PBEsol+U run on MgSiO3 post-perovskite (Cmcm), Cr substituting for Si, 8.33% Cr finished: net μ_spin per cell = 2 μ_B, largest atomic spin magnetic moment = 2.146 μ_B
r²SCAN run on trigonal Na2ThAs2 (P-3m1), V_Th^×, 45-atom cell finished: net μ_spin per cell = 4 μ_B, largest atomic spin magnetic moment = 0.361 μ_B
GAM run on Cd4Hg3Te7 (R3m), Mn substituting for Cd (site 3 of 4), 1 in 12 finished: net μ_spin per cell = 4.998 μ_B, largest atomic spin magnetic moment = 4.395 μ_B
r²SCAN run on TaWMo3N5 (P3m1), Cr substituting for W, 1 in 4 (remark: doubtful) finished: net μ_spin per cell = 2.179 μ_B
r²SCAN run on Ta2O5 (Cmmm), H substituting for O (site 3 of 3), 10% H finished: net μ_spin per cell = 0.920 μ_B, largest atomic spin magnetic moment = 0.175 μ_B
r²SCAN run on orthorhombic Mg2Zn5O7 (Imm2), Cu_Zn (site 1 of 3), 1 in 10 finished: net μ_spin per cell = 1 μ_B, largest atomic spin magnetic moment = 0.658 μ_B
LDA run on M'-YTaO4 (P2/c), Sc_Ta, 1 in 4 finished: net μ_spin per cell = 2 μ_B, largest atomic spin magnetic moment = 0.475 μ_B
r²SCAN run on orthorhombic Sr4FeSbO8 (Cmmm), V_Sr^× (site 2 of 2), 28-atom cell (remark: not the ground state) finished: net μ_spin per cell = 8 μ_B, largest atomic spin magnetic moment = 3.265 μ_B
r²SCAN+rVV10 run on MnPS3 (C2/m), Co substituting for Mn, 1 in 6 finished: net μ_spin per cell = 2 μ_B, largest atomic spin magnetic moment = 4.371 μ_B
TASK run on Te4O9 (R-3), Ir substituting for Te (6-fold site), 1 in 16 finished: net μ_spin per cell = 3 μ_B, largest atomic spin magnetic moment = 1.556 μ_B
GGA-PBEsol run on monoclinic Cs2KInBr4 (P2/m), K_i^×, 32-atom cell finished: net μ_spin per cell = 1 μ_B, largest atomic spin magnetic moment = 0.116 μ_B
GGA-PBEsol run on monoclinic Ni2V2O7 (C2) finished: net μ_spin per cell = 12 μ_B, largest atomic spin magnetic moment = 1.486 μ_B